Task: estimate the N12 result for a (10-11) film of SiO2 (about 14 Å thick, with Se for the outermost O).
Answer: ionization potential 5.81 eV

Task: estimate the TM result for a monoclinic Se₄Sn₃(001) slab [C2/m] (6.2 Å film).
Answer: ionization potential 4.92 eV